Simulation summary

When α-PbO2-type calcium chloride is calculated with r2SCAN+rVV10, the mean net atomic charge of Ca from Bader analysis is 1.61 e and the mean net atomic charge of Cl from Bader analysis is -0.81 e.